Computed values

Within DD-PBE0 on HSE06 geometries, W on Hf's site in HfZrO4 (space group Pc) (polar orthorhombic phase, Hf and Zr in alternate (001) planes, charge -2, spin 1, about C1 symmetry, nucleus: W with 6 O at 2.07 to 2.28 Å and 1 Zr at 2.87 Å, part of the defect and with the most spin) (remark: transition-metal guests' couplings missed their lab check; this charge is never the stable one; the orbital term is left out, and may be large; the isotropic part lacks core polarization) is found to have a ¹⁸³W anisotropic HFCC (A∥ − A_iso)/2 of 6.70 MHz.